1. orthorhombic InGa2As3 (space group Cmc21), (110)-oriented surface, 4.0 Å film: PBEsol average nearest-neighbour interatomic distance 2.435 Å, extent of the slab's atomic coordinates along the surface normal 3.214 Å, min. internuclear distance 2.400 Å
2. Bi2Ti4O11 (space group C2/m), Pb substituting for Bi, 1 in 4: PBE lattice parameter a 14.90 Å, unit cell dimension b 3.792 Å, c 10.31 Å, ⟨dNN⟩ (dopant site, 5-fold coordination) 2.453 Å, change in cell volume per atom 0.400 %
3. Ga2AsP (space group P-4m2), neutral Ga-on-P antisite, 32-atom cell, from the pure elements: PET-OMat-S (machine-learned potential) formation energy E_f 2.18 eV
4. YBr (space group P-3m1), La substituting for Y, 25% La: r2SCAN+D3(BJ) lattice parameter a 3.809 Å, c 10.08 Å, ⟨dNN⟩ (dopant site, 3-fold coordination) 3.042 Å, change in cell volume per atom 3.526 %
5. monoclinic K2Pt4Se3S3 (space group Cm): PBE (remark: doubtful) conduction-band effective mass 0.42 m_0
6. NbNiSi (space group P42/mmc), (101) surface, 6.6 Å film: AM05 work function φ 3.14 eV
7. rhombohedral Mg2GeSiO6 (space group R3), V_Ge^0, 40-atom cell: PBE total spin magnetic moment of the cell 4 Bohr magnetons, largest on-site spin moment 0.473 Bohr magnetons
8. monoclinic CoCrSi2 (space group P21), (001)-oriented surface, 13.7 Å film: PBE average nearest-neighbour interatomic distance 2.321 Å, extent of the slab's atomic coordinates along the surface normal 12.53 Å, min. internuclear distance 2.258 Å
9. monoclinic Ta2TiCN2 (space group Pm): r2SCAN near-Fermi-level density of states (DOS, window half-width ≈ 0.4 eV) 0.377 states/eV per atom
10. trigonal potassium fluorogermanate: LDA formation energy -2.97 eV per atom [lab value: formation enthalpy -2603 kJ/mol, or -2.998 eV/atom (298 K)]
11. chalcopyrite magnesium silicon arsenide, (110)-oriented surface, 10.5 Å film: PBEsol EA 4.31 eV
12. tetragonal Hf2SnSiO8 (space group I-4m2): PBEsol Debye temperature (elastic) 447.8 K